Simulation summary

alpha-cristobalite silica (space group P41212, tetragonal), (001) surface, 7.0 Å thick layer by N12-SX => ionisation energy 9.25 eV [experiment: SiO2 (amorphous): ionisation energy 9.4 eV]
ScGa2AlN4 (space group Amm2, orthorhombic), phosphorus replacing nitrogen (next to 1 Al, 2 Ga and 1 Sc), on 1 of 16 sublattice sites by r²SCAN => a 3.271 angstrom, lattice parameter b 6.576 angstrom, c-axis lattice parameter 9.197 angstrom, mean distance between the dopant and its 4 nearest neighbours 2.281 angstrom, ΔV/V (per-atom volumes) 3.935 %
CaBiO2I (space group Cmcm, orthorhombic), (110) surface, 20.9 Å thick layer by HSE12 => computed electronic band gap 4.25 eV
ordered PbSe0.4Te0.6 (space group I4/mmm, tetragonal), (100) surface, 4.5 Å thick layer by r²SCAN => average nearest-neighbor distance ⟨dNN⟩ 2.953 angstrom, film thickness t from the outermost nuclear positions 2.977 angstrom, minimum nearest-neighbour distance 2.853 angstrom